Simulation summary

## antipolar Pbca HfO2 (211) slab in vacuum (4 cation layers), indices in the a, b, c = 10.0, 5.2, 5.0 Å setting, adsorbate-free
r²SCAN+rVV10 results
remark: this method missed its lab check
expansion (+) or contraction (−) of the 1–2 cation layer spacing relative to bulk (numbering starts at the outermost layer, both faces averaged): 0.3 %
expansion (+) or contraction (−) of the 2–3 cation layer spacing relative to bulk (numbering starts at the outermost layer, both faces averaged): 0.3 %

## a-GaZnO (Ga:Zn = 1:2), Zn atom (neighbours O at 1.92, 1.92, 2.02 and 2.32 Å; nearest metal Ga at 2.87 Å; 2.09 Å from the defect) at an O vacancy (charge +1; the missing O was bonded to 4 Zn; nearest metals Zn at 1.7 Å, Zn at 2.1 Å, Zn at 2.1 Å, Zn at 2.6 Å and Zn at 3.2 Å)
LAK on r²SCAN geometries results
remark: a learned potential made the glass; this form is never the stable one in HSE06
s contribution to the local spin moment in the PAW sphere: 0.001 electrons
p component of the local spin magnetization in the PAW sphere: 0.008 electrons
atomic d spin population ρd within the PAW radius: 0.018 electrons

## Al2O3 (amorphous, 7.2 surface OH per nm²), C atom (in C12H31N4W; bonded to 3 H and C; one of 6 alike) of reacted W(NtBu)2(NMe2)2 (turned into C12H31N4W (with H from the slab, on O)), 0.45 nm⁻² coverage
HSE06 ΔSCF on r²SCAN+rVV10 geometries results
remark: its lab check passed, but had no case like this; one small patch, and a learned potential made the glass; the surface is metastable, as it has a lower form; other products may be lower
C 1s BE (vs. E_vac of the adsorbate-free surface, one-point calibration to experiment): 290.29 eV

## wurtzite GaN with 25% Sc on the cation sublattice, the Sc atoms occupying only every other basal plane, Ga36Sc12N48 supercell, cell shape and volume relaxed to zero stress
r2SCAN results
remark: not checked against measurements
static dielectric constant in the c-plane, strain-clamped: 10.66
low-frequency dielectric constant for E ∥ c, clamped cell: 11.92

## a-InGaO (In:Ga = 1:2), Ga atom (bonded to 4 O; 2.93 Å from the defect) at interstitial H (charge -1; as a hydroxyl; nearest metals In at 2.6 Å, In at 2.8 Å, Ga at 2.9 Å, Ga at 3.0 Å and Ga at 3.4 Å)
HSE06 on r²SCAN geometries results
remark: such values missed their lab check; a learned potential made the glass; metals trap two of the electrons, and in HSE06 such forms are almost never as stable as charge +1
⁷¹Ga NMR quadrupolar coupling parameter C_Q: 16.0 MHz

## polar dissociation of an isolated SiH2Br2 molecule to SiHBr2⁺ and H⁻ by electron impact
CCSD(T)//ωB97X-D3(BJ) results
remark: not checked against measurements
thermochemical onset at 0 K: 10.71 eV

## gaseous AcOtBu⁺, doublet, cation of: tert-butyl acetate
ωB97X-D3(BJ) results
zero-point energy EZP: 4.688 eV

## α-quartz silicon(IV) oxide, Si interstitial (Si_{i}), charge +4, C1 symmetry, atom: the defect's Si, with 4 O as neighbours
r2SCAN results
remark: further local modes may be missing
largest principal self-force constant with all other atoms frozen: 63.9 eV/Å²
on-site force constant along the intermediate principal axis (all other atoms fixed): 46.7 eV/Å²
on-site force constant along the softest direction (all other atoms fixed): 20.8 eV/Å²

## surface reaction CH3CH2CHC_ads → CH3CHCHC_ads + H_ads on single-crystal Co(0001)
optB88-vdW//rev-vdW-DF2 results
remark: not checked against measurements
reaction energy E_rxn, non-interacting separate adsorbates: 0.12 eV

## gaseous GaFBr, name: bromofluorogallium
ωB97M-V//ωB97X-D3(BJ) results
Ga 4s character of the orbital vacated on vertical ionization: 42 %
Br 4p character of the orbital vacated on vertical ionization: 27 %
Ga 4p character of the orbital vacated on vertical ionization: 15 %
F 2p character of the orbital vacated on vertical ionization: 10 %
fraction of the vertically ionized orbital outside the occupied free-atom shells: 6 %
root-mean-square (RMS) radius of the orbital from which the electron is removed in vertical ionization: 1.9 angstrom

## gas-phase reaction MgCp2(SMe2) → MgCp2 + Me2S
CCSD(T)//PBE0-D3(BJ) results
remark: not checked against measurements
DH_298 (bond dissociation enthalpy): 14.4 kJ mol⁻¹

## amorphous indium gallium zinc oxide with an atomic ratio of In:Ga:Zn = 2:2:1, O atom (bonded to 2 In and 1 Ga at 1.86 to 2.10 Å), pristine, quenched model 6
r2SCAN results
remark: such values missed their lab check; a learned potential made the glass
¹⁷O quadrupolar coupling constant C_Q: 4.88 MHz
ηQ: 0.64